At the DFT-r2SCAN level, CeCu2In [Fm-3m] shows an imaginary part of the interband dielectric function at 0.5 eV of 56, an imaginary part of the interband dielectric function at 0.75 eV of 52, an imaginary part of the interband dielectric function at 1 eV of 44, an imaginary part of the interband dielectric function at 1.25 eV of 35, an imaginary part of the interband dielectric function at 1.5 eV of 20 and an imaginary part of the interband dielectric function at 2 eV of 9.4. According to DFT-r2SCAN, the Sr-Pd-Zn-Ga compound Sr$_2$Pd$_4$Zn$_3$Ga [P$\bar{4}$m2] has an imaginary part of the interband dielectric function at 3 eV of 6.7 and an imaginary part of the interband dielectric function at 5 eV of 3.8. At the DFT-r2SCAN level, Ag2Ga7 [P-31m] shows an imaginary part of the interband dielectric function at 0.5 eV of 171, an imaginary part of the interband dielectric function at 0.75 eV of 97, an imaginary part of the interband dielectric function at 1 eV of 71, an imaginary part of the interband dielectric function at 1.25 eV of 54, an imaginary part of the interband dielectric function at 1.5 eV of 40 and an imaginary part of the interband dielectric function at 2 eV of 27. According to DFT-r2SCAN, the cerium molybdenum carbide Ce$_2$Mo$_2$C$_3$ [C2/m] has an imaginary part of the interband dielectric function at 0.5 eV of 57, an imaginary part of the interband dielectric function at 0.75 eV of 45, an imaginary part of the interband dielectric function at 1 eV of 35, an imaginary part of the interband dielectric function at 1.25 eV of 28, an imaginary part of the interband dielectric function at 1.5 eV of 24 and an imaginary part of the interband dielectric function at 2 eV of 16. At the DFT-r2SCAN level, Ba2NiRh3Sn4 [P-4m2] shows an imaginary part of the interband dielectric function at 0.5 eV of 69, an imaginary part of the interband dielectric function at 0.75 eV of 45, an imaginary part of the interband dielectric function at 1 eV of 31, an imaginary part of the interband dielectric function at 1.25 eV of 22, an imaginary part of the interband dielectric function at 1.5 eV of 15 and an imaginary part of the interband dielectric function at 2 eV of 12. At the DFT-r2SCAN level, CaYPdCu [Amm2] shows an imaginary part of the interband dielectric function at 0.5 eV of 48, an imaginary part of the interband dielectric function at 0.75 eV of 52, an imaginary part of the interband dielectric function at 1 eV of 35, an imaginary part of the interband dielectric function at 1.25 eV of 26, an imaginary part of the interband dielectric function at 1.5 eV of 18 and an imaginary part of the interband dielectric function at 2 eV of 12. According to DFT-r2SCAN, Sc$_2$SeS [P6$_3$/mmc] has an imaginary part of the interband dielectric function at 3 eV of 2.5 and an imaginary part of the interband dielectric function at 5 eV of 6.3. According to DFT-r2SCAN, the Ca-Sn compound CaSn$_2$ [Cmmm] has an imaginary part of the interband dielectric function at 0.5 eV of 79, an imaginary part of the interband dielectric function at 0.75 eV of 83, an imaginary part of the interband dielectric function at 1 eV of 60, an imaginary part of the interband dielectric function at 1.25 eV of 39, an imaginary part of the interband dielectric function at 1.5 eV of 33 and an imaginary part of the interband dielectric function at 2 eV of 19.